Task: estimate the PET-OMat-S (machine-learned potential) result for the Ru-Ga-Al compound Ru6Ga5Al (Pmmm, orthorhombic).
Answer: bulk modulus 195 GPa

Task: estimate the WC result for the (110) surface of TaNbC2 (P4/mmm) (4.4 Å film).
Answer: density of states within about 0.2 eV of the Fermi level 0.390 states/eV per atom